Simulation summary

compound & case & theory & remark & result \\
\hline
W (110), bare & reaction [C2H3O2]* + HfCp2Me2 → Me* + [C2H3O2]Hf(C5H5)2Me* (HfCp2Me2 = bis(cyclopentadienyl)dimethylhafnium) at a full inhibitor layer of acetic acid (bound by AcOH → C2H3O2* + ½ H2; 7.4 per nm²), less one molecule per cell,, 1.48 nm² cell, gas at 10 Pa & transition-state theory on optB88-vdW//r²SCAN+rVV10 & not checked against measurements; from a constrained structure, not a true saddle; with estimated vibrations & Arrhenius parameter E_a for the rate constant from the adsorbed state at 250 °C 3.80 eV; base-10 logarithm of the unimolecular rate constant from the adsorbed state in s⁻¹ at 250 °C -26.6; log10 of the reaction probability at 250 °C -39.6 \\
amorphous Al2O3 with 7.2 OH per nm² & reaction OH* + PhSH → SPh* + H2O (PhSH = benzenethiol), 1.11 nm² cell, gas at 10 Pa & transition-state theory on optB88-vdW//r²SCAN+rVV10 & r2SCAN+rVV10 missed its lab check on sticking probabilities; a lower path may exist; one patch of a glass that a learned potential made; the slab has a lower form & Arrhenius parameter E_a for the rate constant from the adsorbed state at 250 °C 0.88 eV; base-10 logarithm of the unimolecular rate constant from the adsorbed state in s⁻¹ at 250 °C 2.7; log10 k_r (reverse reaction, k_r in s⁻¹) at 250 °C 11.3; log10 of the reaction probability at 250 °C -4.6 \\